Computed values

crystal  space group  case  theory  electronic density of states near the Fermi level (within about 0.2 eV) [states/eV per atom]
ScTi₃In₃(0001) surface  P6₃/m  11.7 Å thick  r²SCAN+SOC  1.018